Simulation summary

DFT-PBEsol predicts that Se on a lattice site (Se$_\text{C}$) in C in Fd$\bar{3}$m, No. 227 (+1 charge state with 1 unpaired e⁻) (remark: from a small supercell, whose images affect the defect strongly) has an on-site IFC of Se (softest axis) of 34.8 eV/Å², an intermediate principal value of the onsite force-constant tensor Φ$_{ii}$ of the selenium atom of 44.8 eV/Å² and a maximum principal value of the onsite force-constant tensor Φ$_{ii}$ of the selenium atom of 47.8 eV/Å².